Task: estimate the r2SCAN with a full core hole result for an O atom (neighbours Ga at 1.85 Å (which has 5 O), In at 2.11 Å (6 O), In at 2.21 Å (7 O), In at 2.26 Å (5 O)) in In-Ga-O in the amorphous phase (In:Ga at. ratio 3:1) (defect-free, melt-quenched sample 8, broadened by 1 eV, energy scale aligned to the experimental peak of ZnO) (remark: not checked against measurements; a learned potential made the glass).
Answer: σ_peak (O K-edge absorption, 1st of 3 peaks) 1.14 Mb, σ_abs at O K-edge peak 2 of 3 0.89 Mb and O K-edge XANES peak cross-section (peak 3 of 3) 0.66 Mb

Task: estimate the r2SCAN with a full core hole result for an O atom (neighbours Zn at 1.95 Å (which has 5 O), In at 2.15 Å (5 O), In at 2.17 Å (5 O), In at 2.22 Å (6 O)) in amorphous In-Ga-Zn oxide (In:Ga:Zn = 3:2:1) (defect-free, quenched sample 8, 1 eV broadening, energy scale calibrated to ZnO's measured peak) (remark: not checked against measurements; a learned potential made the glass).
Answer: σ_peak (O K-edge absorption, 1st of 2 peaks) 1.11 Mb and σ_abs at O K-edge peak 2 of 2 0.96 Mb

Task: estimate the LAK with a full core hole on r2SCAN geometries result for an O atom (neighbours Zn at 1.96 Å (which has 4 O), Zn at 1.99 Å (3 O), Zn at 2.06 Å (4 O), Zn at 2.10 Å (5 O); 2.49 Å from the defect) at an O vacancy (charge 0; the missing O was bonded to 1 Ga and 2 Zn; nearest metals Zn at 1.6 Å, Zn at 1.6 Å, Ga at 1.6 Å, Zn at 3.2 Å and Zn at 3.4 Å) in Ga-Zn-O in the amorphous phase (Ga:Zn at. ratio 1:5) (1 eV line broadening, absolute energy scale set by the measured peak of ZnO) (remark: not checked against measurements; a learned potential made the glass).
Answer: σ_peak (O K-edge absorption, 1st of 3 peaks) 1.09 Mb, σ_abs at O K-edge peak 2 of 3 0.57 Mb and O K-edge XANES peak cross-section (peak 3 of 3) 0.58 Mb

Task: estimate the r2SCAN with half a core hole result for an O atom (neighbours Ga at 1.87 Å (which has 5 O), Zn at 1.93 Å (4 O), Zn at 2.00 Å (3 O); 3.2 Å from the defect) at an O vacancy (charge 0; the missing O was bonded to 1 Ga and 3 Zn; nearest metals Zn at 1.6 Å, Zn at 1.6 Å, Zn at 1.9 Å, Ga at 2.2 Å and Ga at 3.2 Å) in Ga-Zn-O in the amorphous phase (Ga:Zn at. ratio 1:1) (1 eV line broadening, absolute energy scale set by the measured peak of ZnO) (remark: not checked against measurements; a learned potential made the glass).
Answer: σ_peak (O K-edge absorption, 1st of 2 peaks) 1.03 Mb and σ_abs at O K-edge peak 2 of 2 0.59 Mb

Q: What does r2SCAN with half a core hole give for an O atom (neighbours Ga at 2.01 Å (which has 5 O), In at 2.14 Å (5 O), In at 2.15 Å (6 O), In at 2.37 Å (6 O)) in In-Ga-O in the amorphous phase (In:Ga at. ratio 2:1) (defect-free, melt-quenched sample 4, broadened by 1 eV, energy scale aligned to the experimental peak of ZnO) (remark: not checked against measurements; a learned potential made the glass)?
A: The σ_peak (O K-edge absorption, 1st of 3 peaks) is 1.10 Mb, the σ_abs at O K-edge peak 2 of 3 is 0.71 Mb and the O K-edge XANES peak cross-section (peak 3 of 3) is 0.93 Mb.

Task: estimate the LAK with a full core hole on r2SCAN geometries result for an O atom (neighbours Ga at 1.87 Å (which has 4 O), In at 2.07 Å (5 O), In at 2.24 Å (6 O); 1.81 Å from the defect) at an O vacancy (charge +2; the missing O was bonded to 2 In and 1 Ga; nearest metals Ga at 2.1 Å, In at 2.3 Å, In at 3.2 Å, In at 3.2 Å and Zn at 4.0 Å) in amorphous InGaZnO4 of low density (4.75 g/cm³) (1 eV broadening, energy scale calibrated to ZnO's measured peak) (remark: not checked against measurements; a learned potential made the glass; includes a lasting rearrangement of the glass).
Answer: σ_peak (O K-edge absorption, 1st of 4 peaks) 1.06 Mb, σ_abs at O K-edge peak 2 of 4 0.88 Mb, O K-edge XANES peak cross-section (peak 3 of 4) 0.56 Mb and σ_peak (O K-edge, peak 4 of 4) 0.50 Mb

Task: estimate the r2SCAN with half a core hole result for an O atom (neighbours In at 2.08 Å (which has 6 O), In at 2.10 Å (5 O), In at 2.14 Å (5 O); 2.88 Å from the defect) at an O vacancy (charge 0; the missing O was bonded to 3 In; nearest metals In at 1.6 Å, In at 2.0 Å, In at 2.3 Å, In at 3.6 Å and In at 3.6 Å) in In-Zn-O in the amorphous phase (In:Zn at. ratio 2:1) (1 eV line broadening, absolute energy scale set by the measured peak of ZnO) (remark: not checked against measurements; a learned potential made the glass; it may ionize in a larger cell).
Answer: σ_peak (O K-edge absorption, 1st of 4 peaks) 0.98 Mb, σ_abs at O K-edge peak 2 of 4 0.74 Mb, O K-edge XANES peak cross-section (peak 3 of 4) 0.72 Mb and σ_peak (O K-edge, peak 4 of 4) 0.63 Mb

Task: estimate the LAK with a full core hole on r2SCAN geometries result for an O atom (neighbours Ga at 1.83 Å (which has 4 O), Ga at 1.87 Å (5 O), Ga at 2.26 Å (6 O)) in amorphous In-Ga-Zn oxide (In:Ga:Zn = 1:4:1) (defect-free, quenched sample 8, 1 eV broadening, energy scale calibrated to ZnO's measured peak) (remark: not checked against measurements; a learned potential made the glass).
Answer: σ_peak (O K-edge absorption, 1st of 3 peaks) 1.49 Mb, σ_abs at O K-edge peak 2 of 3 0.56 Mb and O K-edge XANES peak cross-section (peak 3 of 3) 0.39 Mb